Computed values

Within PBEsol, In3CsBr4 (#65) (keeping the TlIn3Br4 lattice) is found to have a lowest ω_opt(Γ) (< 0 if imaginary) of -45.25 1/cm.

K2CdSnS4 (I-42m) was studied in PBEsol, where its lowest ω_opt(Γ) (< 0 if imaginary) equals 66.81 1/cm, its average electronic part of the relative permittivity equals 5.138, its orientationally averaged refractive index in the long-wavelength limit equals 2.267 and its birefringence Δn (n_e − n_o) equals 0.311.

NbWRu6Si4 (I4/mmm) (at 6 GPa) was studied in r2SCAN, where its lowest ω_opt(Γ) (< 0 if imaginary) equals 56.13 1/cm.

SrSi2-type BaSi2 was studied in SOGGA, where its lowest ω_opt(Γ) (< 0 if imaginary) equals 55.28 1/cm.

CaPbScIn (F-43m) was studied in SOGGA, where its lowest ω_opt(Γ) (< 0 if imaginary) equals 98.95 1/cm.

Within PBEsol, Pb2HfTiO6 (Imm2) (at 4 GPa) is found to have a lowest ω_opt(Γ) (< 0 if imaginary) of 22.85 1/cm.

Within MACE-MPA-0 (machine-learned potential), Ga3Ru4Zr (#123) is found to have a lowest ω_opt(Γ) (< 0 if imaginary) of 85.73 1/cm.

TaWSe3Te (P3m1) was studied in r2SCAN+D3(BJ), where its lowest ω_opt(Γ) (< 0 if imaginary) equals 19.99 1/cm.

Within MACE-MPA-0 (machine-learned potential), L1₁-ordered CuPt (at 6 gigapascals) is found to have a lowest ω_opt(Γ) (< 0 if imaginary) of 107.7 1/cm.

WTi2Mg (#123) was studied in N12, where its lowest ω_opt(Γ) (< 0 if imaginary) equals 153.9 1/cm.

TiWIr6 (P4/mmm) was studied in PET-OMat-S (machine-learned potential), where its lowest ω_opt(Γ) (< 0 if imaginary) equals 116.2 1/cm.

Within PBEsol, GaPdCaBa (#160) is found to have a lowest ω_opt(Γ) (< 0 if imaginary) of 61.16 1/cm, a ρ_ph(300 K) in the ab plane of 56.92 uOhm cm, a c-axis electron-phonon resistivity at 300 K of 95.44 uOhm cm, an EPC constant λ of 0.583 and a mean free path l_e of conduction electrons at 300 K of 3.599 nm.